Calculated properties

Co$_3$NiSi$_2$(010) surface (space group No. 11), 7.3 Å thick layer
functional: DFT (LDA)
surface energy: 2.85 J/m2

rock salt KF(001) surface, 13.6 Å thick layer
functional: HSE06@PBE
electron affinity: 0.67 eV